Simulation summary

With r2SCAN+rVV10, we obtain for P63/mmc Zn(10-10) on I4/mcm KInTe2(110) a shortest interatomic distance across the interface of 2.90 Å and an interface dipole potential of 1.48 eV.
With r2SCAN+rVV10, we obtain for trigonal Ta2C(0001)/hexagonal WS2(0001) a shortest interatomic distance across the interface of 2.51 Å and an interface dipole potential of 0.353 eV.
Calculations on cubic Ni(111)/hexagonal Al5C3N(0001) with r2SCAN+rVV10 yield a shortest interatomic distance across the interface of 2.17 Å and an interface dipole potential of 1.65 eV.
Calculations on Fm-3m Ac(100) on I-4 ZnGa2Se4(100) with r2SCAN+rVV10 yield a shortest interatomic distance across the interface of 2.98 Å and an interface dipole potential of -2.13 eV.
With r2SCAN+rVV10, we obtain for P4/mmm TaRu(101) on C2/m SrBi2O4(100) a shortest interatomic distance across the interface of 1.98 Å and an interface dipole potential of 2.31 eV.
With r2SCAN+rVV10, we obtain for tetragonal In(101)/orthorhombic FeP2(001) a shortest interatomic distance across the interface of 2.66 Å and an interface dipole potential of -0.928 eV.
Calculations on cubic Ca(110)/cubic TlBr(110) with r2SCAN+rVV10 yield a shortest interatomic distance across the interface of 2.79 Å and an interface dipole potential of -0.839 eV.
With r2SCAN+rVV10, we obtain for cubic PaN(110)/orthorhombic Rh2O3(001) a shortest interatomic distance across the interface of 2.12 Å and an interface dipole potential of -2.94 eV.
Calculations on cubic C(111)/cubic AlSb(111)A, lattice match 3 with r2SCAN+rVV10 yield a shortest interatomic distance across the interface of 2.05 Å.
Calculations on hexagonal Tc(10-10)/tetragonal ZnSnP2(101) with r2SCAN+rVV10 yield a shortest interatomic distance across the interface of 2.31 Å and an interface dipole potential of -0.335 eV.
With r2SCAN+rVV10, we obtain for R-3m Y2C(0001) on P21/c ZrO2(110) a shortest interatomic distance across the interface of 2.28 Å and an interface dipole potential of 1.65 eV.
Calculations on Fm-3m Pt(100) on I4/mmm Sr2ZnN2(001) with r2SCAN+rVV10 yield a shortest interatomic distance across the interface of 2.11 Å and an interface dipole potential of 4.53 eV.
With r2SCAN+rVV10, we obtain for P-3m1 Ni2In3(0001) on F-43m ZnS(110) a shortest interatomic distance across the interface of 2.45 Å and an interface dipole potential of -0.689 eV.
Calculations on cubic Ag(110)/tetragonal CuGaSe2(110) with r2SCAN+rVV10 yield a shortest interatomic distance across the interface of 2.57 Å and an interface dipole potential of -0.642 eV.
With r2SCAN+rVV10, we obtain for orthorhombic PtSi(100)/tetragonal CuBSe2(110) a shortest interatomic distance across the interface of 2.00 Å and an interface dipole potential of 0.298 eV.
With r2SCAN+rVV10, we obtain for tetragonal Sn(100)/cubic CaF2(111) a shortest interatomic distance across the interface of 2.94 Å and an interface dipole potential of 0.375 eV.